First-principles data

| compound | symmetry | system | theory | remark | ⁹¹Zr principal hyperfine coupling constant of smallest magnitude [MHz] | intermediate-magnitude principal value of the ⁹¹Zr hyperfine tensor [MHz] | zirconium-91 principal hyperfine coupling (largest in magnitude) [MHz] |
|---|---|---|---|---|---|---|---|
| monoclinic O2Zr | P21/c | Si–Y defect pair (SiZr–YZr), charge 0, spin 1/2, about C1 symmetry, nucleus: Zr with 7 O at 2.05 to 2.31 Å, 2.12 Å from the atom with the most spin | HSE | a lower, rearranged state exists; the isotropic part is numerically unsure by about 3 MHz; the isotropic part lacks core polarization | 20.9 | 23.4 | 24.7 |